DFT results

r2SCAN+rVV10 gives the reaction H(g) + Cl* → HCl(g) (abstraction by a radical) at a surface Si atom on Cl-terminated Si(001)-(2×1) under +3.0% biaxial strain (2.51 nm² surface cell) a zero-point vibrational contribution to the activation energy out of the adsorbed precursor state of -0.01 eV, a difference in zero-point energy between the transition state and the separated reactants of 0.02 eV, a ZPE correction to the adsorption energy of the unreacted adsorbed state of 0.03 eV and a zero-point energy correction to the reaction energy from the separated reactants to the separated products of 0.14 eV.
r2SCAN+rVV10 predicts that the etch step (*O)3Si(OH) + HF(g) + HF(g) → (*O)2SiF(OH) + *OH + HF(g) (HF breaking the Si-O back bond, with a second HF as the proton's relay) on amorphous SiO2 with 4.1 OH per nm² (at a site where one Si atom starts bonded to O at 1.59, O at 1.61, O at 1.64, O at 1.65 Å, 1.45 nm² cell) (remark: one patch of a glass that a learned potential made; one site of one small amorphous model; the saddle covers only part of the step; the surface is metastable, as it has a lower form) has a ZPE correction to Ea (from the adsorbed state) of -0.09 eV and a ΔZPE‡ (separated reactants → TS) of 0.07 eV.